{"compound": "TaMoRu2Ni2Si6", "space_group": "Cm", "system": "under uniaxial strain of +1% in the [001] direction", "method": "DFT (PBEsol)", "computed energy gap [eV]": 0.0}
{"compound": "AgCdGaTe2Se", "space_group": "Cc", "system": "-3% biaxial strain in the (100) plane", "method": "MACE-MPA-0 (machine-learned potential)", "E_strained − E_unstrained [meV atom⁻¹]": 12.80, "average in-plane stress (tensile positive) [GPa]": -2.188}
{"compound": "Ge3Sn3Si2", "space_group": "Cm", "system": "biaxially strained by +0.5% in the (001) plane", "method": "hybrid DFT (HSE06)", "cell length a [Å]": 8.436, "lattice parameter b [Å]": 8.445, "lattice parameter c [Å]": 7.256, "ρ_calc [g/cm³]": 4.968, "mean nearest-neighbour (NN) spacing [Å]": 2.483, "shortest bond length from Si to its first coordination sphere [Å]": 2.381}
{"compound": "FeIr4Al3", "space_group": "P4/mmm", "method": "DFT-LDA", "computed energy gap [eV]": 0.0}
{"compound": "Hf2Ir2Co2InPb", "space_group": "P-4m2", "method": "PET-OMat-S (machine-learned potential)", "heat of formation [eV per atom]": -0.3}
{"compound": "chalcopyrite CdSnP2", "space_group": "I-42d", "system": "+1.5% biaxial strain in the (001) plane", "method": "DFT (r2SCAN)", "E_strained − E_unstrained [meV atom⁻¹]": 2.767, "average in-plane stress (tensile positive) [GPa]": 1.196}
{"compound": "SrScS2", "space_group": "R-3m", "system": "with the lattice vectors of CaScS2", "method": "DFT (r2SCAN)", "D(E) averaged from about 0.2 eV below to about 0.2 eV above EF [states/eV per atom]": 0.391, "mean magnitude of the group velocity on the Fermi surface [10⁵ m/s]": 5.591, "isotropic shear modulus μ (Hill approximation) [GPa]": 61.07, "Young's modulus E in the Hill approximation [GPa]": 154.2, "C11 [GPa]": 178.6, "C12 [GPa]": 54.78}
{"compound": "Mn3CoGa4", "space_group": "P4/mmm", "system": "biaxially strained by +1% in the (110) plane", "method": "PET-OMat-S (machine-learned potential)", "E_strained − E_unstrained [meV atom⁻¹]": 1.381, "average in-plane stress (tensile positive) [GPa]": 1.665}
{"compound": "Fe3PtNi2", "space_group": "Pmma", "method": "rSCAN", "total magnetic moment per atom [μB per atom]": 1.7}
{"compound": "Li5NI2", "space_group": "Immm", "method": "hybrid DFT (HSE06)", "ρ_calc [g/cm³]": 3.113, "mean nearest-neighbour (NN) spacing [Å]": 2.164, "cell length a [Å]": 4.054, "lattice parameter b [Å]": 6.441, "lattice parameter c [Å]": 12.36, "average I-site bond length (6 nearest neighbors) [Å]": 2.915}
{"compound": "MgCuZn2O4", "space_group": "I-42m", "method": "MACE-MPA-0 (machine-learned potential)", "remark": "without LO-TO splitting", "highest phonon wavenumber at q = 0 (without LO–TO splitting) [cm^-1]": 472}
{"compound": "Ti8NiHg3", "space_group": "P4/mmm", "method": "hybrid DFT (HSE06)", "D(E) averaged from about 0.4 eV below to about 0.4 eV above EF [states/eV per atom]": 0.633}
{"compound": "La2MnZnAs2S2", "space_group": "P-4m2", "method": "DFT (PBEsol)", "heat of formation [eV per atom]": -1.1}
{"compound": "Sc3S4", "space_group": "Cmmm", "method": "r²SCAN-L", "D(E) averaged from about 0.2 eV below to about 0.2 eV above EF [states/eV per atom]": 0.283}
{"compound": "HfZrTi2Te8", "space_group": "P2/m", "system": "under uniaxial strain of -0.75% in the [100] direction", "method": "GAM", "D(E) averaged from about 0.4 eV below to about 0.4 eV above EF [states/eV per atom]": 0.463}
{"compound": "LaIrAl6", "space_group": "P4/mmm", "method": "SevenNet-0 (machine-learned potential)", "bulk modulus B0 [GPa]": 92}